DFT results

ωB97X-D3(BJ) run on gaseous SiF3(acac), name: (acetylacetonato)trifluorosilane finished: min. Si-F distance (centre to ligand) = 1.598 angstrom, maximum Si–F distance (central atom to ligand) = 1.617 angstrom, min. Si-O distance (centre to ligand) = 1.709 angstrom, maximum Si–O distance (central atom to ligand) = 1.894 angstrom, smallest angle subtended at silicon by two bonded fluorine atoms = 96 deg, maximum F–Si–F valence angle = 122 deg
ωB97X-D3(BJ) run on gaseous SiF4(py), name: tetrafluoro(pyridine)silicon finished: min. Si-F distance (centre to ligand) = 1.601 angstrom, maximum Si–F distance (central atom to ligand) = 1.611 angstrom, Si–N separation = 2.108 angstrom, smallest angle subtended at silicon by two bonded fluorine atoms = 96 deg, maximum F–Si–F valence angle = 119 deg, minimum F-Si-N angle = 83 deg
ωB97X-D3(BJ) run on gaseous SiF4(thf)⁻, doublet, in loosely held pieces, anion of: tetrafluoro(tetrahydrofuran)silicon (remark: the ion is at best metastable) finished: shortest Si–F distance = 1.644 angstrom, Si–O separation = 5.168 angstrom